Calculated properties

[r2SCAN+rVV10] clean Cu(111), reaction [C4H9S]* + Ru(C6H6)(chd) → [C4H9S]Ru(C6H6)* + chd (Ru(C6H6)(chd) = (benzene)(1,3-cyclohexadiene)ruthenium) at a full inhibitor layer of butanethiol (bound by BuSH → C4H9S* + ½ H2; 6.1 per nm²), A = 1.48 nm² per cell (remark: not checked against measurements; from a constrained structure, not a true saddle): transition-state energy relative to the separated reactants = 7.64 eV, reaction barrier from the adsorbed state = 8.02 eV
[transition-state theory on HSE06-D3(BJ)//r2SCAN+rVV10] non-crystalline SiO2 with 4.1 surface OH groups per square nanometer, Co(CO)3(NO) adsorbed on a full inhibitor layer of (dimethylamino)trimethylsilane (bound by SiMe3(NMe2) + H* → SiC3H9* + C2H7N; 2.8 per nm²), less one molecule per cell,, A = 1.45 nm², P = 10 Pa (remark: not checked against measurements; its electronic state is in doubt; one patch of a glass that a learned potential made; the slab has a lower form; with estimated vibrations): log10 θ_mol,eq (fractional, non-reactive) at 250 °C = -8.3